Computed values

With PBEsol, we obtain for tetragonal As2BaCoPt (space group I-4m2) (lattice fixed to that of BaCoNiAs2) (remark: doubtful) a net magnetic moment μ of 0.20 μ_B/atom.

With PBE+U, we obtain for cryolite-type sodium hexafluoronickelate(III) a net magnetic moment μ of 0.30 μ_B/atom.

With PBE, we obtain for tetragonal HfO8V2Zr (space group P422) a net magnetic moment μ of 0.17 μ_B/atom.

With r2SCAN, we obtain for orthorhombic F4KNaNi (space group Fmm2) (+1% biaxial strain parallel to (110)) a net magnetic moment μ of 0.00 μ_B/atom.

With BLYP, we obtain for CoIn2Ni (space group P4/mmm) a net magnetic moment μ of 0.21 μ_B/atom.

With PBE+U, we obtain for Mn2O3 (space group Ia-3) (+1.5% uniaxial strain along [001]) a net magnetic moment μ of 1.60 μ_B/atom.

With PBE+D3(BJ), we obtain for trigonal S4Se2V3 (space group P-3m1) (+0.5% strain applied along the [11-20] axis) (remark: doubtful) a net magnetic moment μ of 0.15 μ_B/atom.

With LDA, we obtain for L11 CuNi (space group R-3m) (+2% biaxial strain parallel to (0001)) (remark: doubtful) a net magnetic moment μ of 0.00 μ_B/atom.

Calculations on cubic Cd3MnO4 (space group Pm-3m) with PBE yield a net magnetic moment μ of 0.00 μ_B/atom.

With PBEsol, we obtain for rhombohedral NaO2Ti (space group R-3m) a net magnetic moment μ of 0.14 μ_B/atom.

With r2SCAN, we obtain for hexagonal La2MoN2O2 (space group P-6m2) (2.5 GPa) a net magnetic moment μ of 0.18 μ_B/atom.

Calculations on triclinic Cs4Ge2MnO7 (space group P-1) with PBE+U yield a net magnetic moment μ of 0.36 μ_B/atom.